r2SCAN on r2SCAN+rVV10 geometries gives a self-standing CeO2(111) film of 5 cationic layers derived from the bulk Fm-3m fluorite structure (each face losing 1 O per 51 Å² and gaining 2 F for every O lost) (remark: not checked against measurements) a surface energy (mean of both faces, relative to the crystal and free HF and H2O at 0 K) of 0.32 J/m2, an energy relative to the bulk cubic (fluorite, Fm-3m) phase and free HF and H2O at 0 K of 102.9 meV per cation, a formation energy of the F-substituted slab from the clean slab and HF with loss of H2O, per O replaced by 2 F (negative if favourable) of -1.655 eV and an absolute value of the vacuum-level discontinuity across the film of 0.00 eV.
transition-state theory on r2SCAN+rVV10 gives the reaction [C6H5N]H* + Hf(OtBu)4 → [C6H5N]Hf(OtBu)3* + tBuOH (Hf(OtBu)4 = tetrakis(tert-butoxo)hafnium) at a full inhibitor layer of aniline (bound by aniline + OH* → C6H6N* + H2O; 4.2 per nm²) on amorphous HfO2 surface with an OH density of 6.7 nm⁻² (A = 1.19 nm², P = 10 Pa) (remark: not checked against measurements; crowded by its periodic images; from a constrained structure, not a true saddle; one patch of a glass that a learned potential made; the products lie above the transition state; with estimated vibrations) a common logarithm of the net per-site reaction rate in s⁻¹ at 150 °C, competition from other reactions ignored of -30.6, a common logarithm of the net per-site reaction rate in s⁻¹ at 250 °C, competition from other reactions ignored of -26.3 and a common logarithm of the net per-site reaction rate in s⁻¹ at 350 °C, competition from other reactions ignored of -23.4.
LAK on r2SCAN geometries predicts that an O atom (bonded to 4 In at 2.05 to 2.30 Å) in a-In–Ga–Zn–O with cation ratio In:Ga:Zn = 10:1:1 (non-defective cell, melt-quench realization 4) (remark: such values missed their lab check; a learned potential made the glass) has a nuclear quadrupole coupling constant C_Q of ¹⁷O of 1.72 MHz.
r2SCAN+rVV10 gives acetone adsorbed on bare Cu(111) (0.88 nm² cell) an energy of molecular adsorption, with negative values meaning bound of -0.62 eV.
HSE06 on r2SCAN+rVV10 geometries predicts that yttrium-doped Hf0.5Zr0.5O2 in the polar Pca2_1 phase, Y on 6.25% of cation sites with compensating V_O on 1.56% of O sites (Hf15Zr15Y2O63 SQS (one configuration), (111) film strained biaxially by -2%, collective polarization reversal, anions crossing the cation planes, Pbcm-mediated) (remark: not checked against measurements) has a ferroelectric switching energy barrier of 163.1 meV per formula unit.
r2SCAN+rVV10//rev-vdW-DF2 gives CCCCC* → CCCC* + C* on Co/Si-terminated CoSi(100) (remark: not checked against measurements; the surface itself rearranges; the slab's lower magnetic state isn't used) a ΔE_rxn (species adsorbed separately) of 0.90 eV.
r2SCAN+rVV10 predicts that a (001) superlattice of anatase TiO2 and ZrO2 (2 and 2 cation planes in turn, stress-free, space group P21/m, the ideal anatase cell's axes a ≤ b) (remark: not checked against measurements) has a cell length a of 3.844 angstrom, a lattice constant b of 3.916 angstrom, a c lattice parameter of 10.136 angstrom, a V/Z of 38.08 Å³ and a max. cell-angle deviation from 90° of 3.4 deg.
LAK on r2SCAN geometries gives an O atom (bonded to 4 In; 2.79 Å from the defect) at interstitial H (charge -1; as H on metal; nearest metals In at 1.9 Å, In at 2.0 Å, Ga at 2.8 Å, Ga at 3.2 Å and In at 3.4 Å) in amorphous oxide of In and Ga in the atomic ratio 3:1 (remark: such values missed their lab check; a learned potential made the glass; usually not the lowest form at this charge) a nuclear quadrupole coupling constant C_Q of ¹⁷O of -1.82 MHz.
r2SCAN + T-matrix and Boltzmann transport gives the Ni(Al) defect in aluminum nitride (charge state 0, 3 unpaired spins, defect concentration 1e20 cm⁻³, isotropic average) (remark: this method missed its lab check; leaves out scattering by the defect's spin or reorientation) a lattice thermal conductivity at room temperature with defect scattering from the mass difference only of 220 W/(m·K) and a κ_lat at room temperature with the defect modeled as a pure force-constant perturbation of 279 W/(m·K).
r²SCAN gives a Ga atom (bonded to 5 O; 2.50 Å from the defect) at an O vacancy holding two H (charge +2; as one H on metal and a hydroxyl; the missing O was bonded to 2 In and 1 Zn; nearest metals In at 1.9 Å, Zn at 2.3 Å, In at 2.6 Å, Ga at 2.9 Å and Ga at 3.3 Å) in a-In–Ga–Zn–O with cation ratio In:Ga:Zn = 3:2:1 (remark: not checked against measurements; a learned potential made the glass; without the cell's charged background, about 0.2 eV higher per unit of positive charge; with the core hole its sign may differ) an initial-state Ga 1s core-level shift (CLS) from the mean Ga binding energy in the defect-free film of 0.47 eV and an initial-state ΔBE(Ga 1s) vs. the same atom without the defect of 0.62 eV.
GGA-PBEsol predicts that randomly distributed Si vacancies in cubic rhodium silicide in P213 (Si-site fraction 12%, overall site fraction 6.2/100) has a density of states at the Fermi level of 0.51 states/(eV atom).
r2SCAN+rVV10 gives free-standing monolayer 1H-MoS2 with three empty S columns encircling one ring and one adsorbed Pt atom (at the first-order saddle point of the penetration path) a d⊥ from the sheet mid-plane of 0.22 angstrom, a Bader charge on the Pt atom of -0.86 e, a m_Hirshfeld(Pt) of 0.04 μB, a net spin moment of 0 μB, a nearest-neighbour Pt–Mo distance of 2.34 angstrom and a deformation energy, E_def, of the 2D sheet of 1.73 eV.
transition-state theory on RPBE with r2SCAN+rVV10's prefactor gives a Cr adatom on Mo(110) (remark: the same calculation in r2SCAN+rVV10 missed its lab check on barriers; functionals disagree on its spin) an adatom hop rate per path along the easy diffusion direction at 25 °C of 8.6e+06 s⁻¹, an adatom hop rate per path along the easy diffusion direction at 100 °C of 1.1e+08 s⁻¹, an adatom hop rate per path along the easy diffusion direction at 250 °C of 1.9e+09 s⁻¹ and an adatom hop rate per path along the easy diffusion direction at 400 °C of 9.4e+09 s⁻¹.
LDA on r2SCAN+rVV10 geometries predicts that a wurtzite-type Ga0.67Sc0.33N(0001) capacitor with Nb-terminated NbN(111) electrodes at zero bias (single-domain film of 8 cation layers, zigzag-chain ordering of the minority cation, abrupt interfaces, rocksalt NbN coherently strained to the film) (remark: not checked against measurements; the electrode is strained by up to 6.2%) has an internal electric field along the film normal (positive along the polarization) of -1.0 MV/cm.
PBE0-D3(BJ)//ωB97X-D3(BJ) gives the vapor-phase ligand metathesis of Co(CH2CHCH2)(CO)3 with Al(CH3)2Cl giving CoCl(CO)3 and Al(CH2CHCH2)(CH3)2 (remark: not checked against measurements) an enthalpy of reaction at 298 K of 88.8 kJ/mol.
LAK on r2SCAN geometries predicts that a Ga atom (bonded to 5 O; 3.71 Å from the defect) at an O vacancy holding one H (charge -1; as H on metal; the missing O was bonded to 3 Ga; nearest metals Ga at 1.7 Å, Ga at 1.8 Å, Ga at 2.5 Å, Ga at 3.0 Å and Ga at 3.7 Å) in Ga2O3 in the amorphous state (remark: such values missed their lab check; a learned potential made the glass; metals trap two of the electrons, and in HSE06 such forms are almost never as stable as charge +1) has a ⁷¹Ga C_Q of 10.1 MHz.
DD-PBE0 on HSE06 geometries predicts that the (H(i)–B(Si)) defect complex in β-silicon nitride (charge -1, spin 1/2, about C1 symmetry, nucleus: Si with 4 N at 1.73 to 1.74 Å, 2.79 Å from the atom with the most spin) (remark: this charge is never the stable one; the isotropic part lacks core polarization) has a Fermi-contact hyperfine coupling a for silicon-29 of -2.07 MHz and a b(²⁹Si) (A∥ = a + 2b) of -0.49 MHz.
rev-vdW-DF2 predicts that TiN(100) slab, N/Ti-terminated, with adsorbed atomic I (remark: this method missed its lab check) has an adsorption energy, with more negative values meaning stronger binding of -2.98 eV and an energy of formation from HI(g) and H2(g) of -1.85 eV.
a collision-limit estimate on PBE0-D3(BJ) predicts that the gas-phase reaction SiH3(NSi2H6) → SiH3 + NSi2H6 (NSi2H6: disilylamido) (remark: not checked against measurements) has a log10 k∞ (s⁻¹), upper bound, 200 °C of -28.7, a log10 k∞ (s⁻¹), upper bound, 300 °C of -20.4 and a log10 k∞ (s⁻¹), upper bound, 400 °C of -14.5.
PBEsol on r2SCAN+rVV10 geometries predicts that a free-standing (001) slab of polar orthorhombic (Pca21) Hf0.5Zr0.5O2 with 6 cation layers (polar axis c, Hf and Zr in alternate planes, with 1 × (O added as a peroxide) on each face per 26 Å² cell, faces named by its polarization as cut) (remark: not checked against measurements) has a parent-crystal ΔE vs. bulk monoclinic (P21/c) of 55.8 meV per cation.
PBE0-D3(BJ) gives gaseous RhHF2 a μ of 0.36 D, an energy of the highest-lying occupied molecular orbital of -8.24 eV, a theoretical ΔE_HOMO-LUMO of 3.49 eV, an E_ZPVE of 26.6 kJ/mol, an absolute entropy at 298 K (standard state) of 292 J/(mol K) and a strongest IR band position (harmonic) of 718 1/cm.
r²SCAN predicts that the Σ25 (430)[001] symmetric tilt grain boundary in diamond-cubic Ge (remark: may depend on the cell's size) has a largest interstitial void radius, measured to the nearest nucleus of 2.66 angstrom.
HSE06 (relaxed in HSE06) predicts that interstitial oxygen in amorphous InGaZnO4 (at a site where it rests at charge 0 as a peroxide ion, with O bonded to Ga at 1.96 Å, Zn at 2.07 Å, In at 2.38 Å, and O bonded to Ga at 2.05 Å, Ga at 2.12 Å, In at 2.38 Å, Fermi level at the conduction band minimum, against ½O2) (remark: a learned potential made the glass; not checked against measurements, and a related check on crystals missed; one site in one model; includes a lasting rearrangement of the glass) has a charged-state formation energy (q = -1) of 0.01 eV and a charged-state formation energy (q = -2) of -1.48 eV.
r²SCAN gives GaN in P63mc (wurtzite structure, in shear on (10-10) along [-12-10], other stresses relaxed) a shear stress (true) at 21% applied shear strain of 19.0 GPa, a shear stress (true) at 24.5% applied shear strain of 20.3 GPa, a shear stress (true) at 28% applied shear strain of 20.7 GPa and a shear stress (true) at 31.5% applied shear strain of 20.2 GPa.